First-principles data

HfO₂(1̄11) (monoclinic, hydroxylated, 2.3 terminal OH nm⁻² + 2.3 bridging OH nm⁻²), O atom (bonded to P, and to Hf of the surface) of intact adsorbed BuPO3H2, surface concentration Γ = 0.76 nm⁻²; r2SCAN ΔSCF on r2SCAN+rVV10 geometries (remark: not checked against measurements; at best metastable, as a reacted form is lower); core-level O 1s binding-energy shift (relative to O bonded to P in gaseous BuPO3H2): -0.29 eV; initial-state part of the O 1s shift (relative to O bonded to P in gaseous BuPO3H2): 1.16 eV; final-state (screening) part of the O 1s shift (relative to O bonded to P in gaseous BuPO3H2): -1.45 eV
a-InGaZnO₄ obtained at a quenching rate of 3 K ps⁻¹, O atom (bonded to 2 Ga and 1 Zn; 2.61 Å from the defect) at interstitial H (charge -1; as H on metal; nearest metals Zn at 1.8 Å, Zn at 2.0 Å, Ga at 2.0 Å, Ga at 2.8 Å and Zn at 3.1 Å); DFT (r2SCAN) (remark: such values missed their lab check; a learned potential made the glass; usually not the lowest form at this charge); quadrupole coupling C_Q of ¹⁷O: -5.66 MHz; field-gradient asymmetry η: 0.88
NHN adsorbed on Ir(111); rev-vdW-DF2; net Bader charge on the adsorbate: -0.31 e; work function change on adsorption (one adsorbate per 1.03 nm²): -0.50 eV; highest harmonic wavenumber of the adsorbate: 3264 cm-1
(NH₂ + H)/Si(100)-(2×1) with one pair on every dimer and all pairs oriented alike along the row, band of the Si-H stretch of SiH bonded to three Si (3 modes per cell) at the reacting site before the step N-H* + HfCl4 → N-HfCl3* + HCl, lateral cell size 1.2 nm²; r2SCAN+rVV10 (remark: not checked against measurements; this method's intensities are noisy on Si and Ge, and weak ones by twofold or more); infrared intensity (per cell, field normal to the surface): 66 km/mol